First-principles data

crystal	case	method	remark	quadrupole coupling C_Q of ¹⁷O [MHz]	field-gradient asymmetry η
a-InGaZnO4 (cooling rate 3 K/ps)	O atom (bonded to 1 In, 1 Ga and 1 Zn; to 1 In, 2 Ga and 1 Zn without the defect; 3.65 Å from the defect) at an O vacancy (charge +2; the missing O was bonded to 1 In, 1 Ga and 2 Zn; nearest metals Zn at 1.8 Å, Zn at 1.8 Å, Ga at 2.7 Å, In at 3.0 Å and Zn at 3.0 Å)	r²SCAN	such values missed their lab check; a learned potential made the glass; includes a lasting rearrangement of the glass; the sign means little, as η is near 1	3.00	0.91